Computed values

According to r2SCAN+rVV10, Sn3PtSe8 (P-3m1) ((0001) biaxial strain, ε = +1.6%) has an E_strained − E_unstrained of 5.327 meV atom⁻¹ and a direction-averaged in-plane stress σ_ip (positive for tension) of 2.104 GPa. According to DFT-LDA, SnSi3O8 (P3m1) has a mean atomic volume of 19 A^3/atom. At the GGA-PBEsol level, W5GeSi2 (Ima2) (+2.4% biaxial strain in (100), no Poisson relaxation) shows an E_strained − E_unstrained of 32.76 meV atom⁻¹ and a direction-averaged in-plane stress σ_ip (positive for tension) of 14.45 GPa. According to PET-MAD-S 1.6 (machine-learned potential), WMo3 (P2/m) (remark: without LO-TO splitting) has a top zone-centre optical mode of 221 cm⁻¹. According to LAK, Li3WF6 (Fm-3m) (remark: doubtful: it includes the strain energy of another functional's geometry) has a ΔH_f of -2.4 eV/atom. At the GGA-PBEsol level, CuO (P42/mmc) (-1.2% strain applied along the [001] axis) shows a calculated E_gap of 0.0 eV. At the GGA-PBEsol level, In5GaAl2N8 (Cm) ((001) biaxial strain, ε = -2.4%) shows a m_h* (harmonic average over directions) of 0.278 m0, an E_strained − E_unstrained of 13.30 meV atom⁻¹ and a direction-averaged in-plane stress σ_ip (positive for tension) of -6.561 GPa. At the rev-vdW-DF2 level, WSSe (P-3m1) shows a G_H of 38.79 GPa, an aggregate Young's modulus Y (VRH) of 94.29 GPa, a c11 of 216.7 GPa, a c12 of 45.89 GPa and a c13 of 11.39 GPa.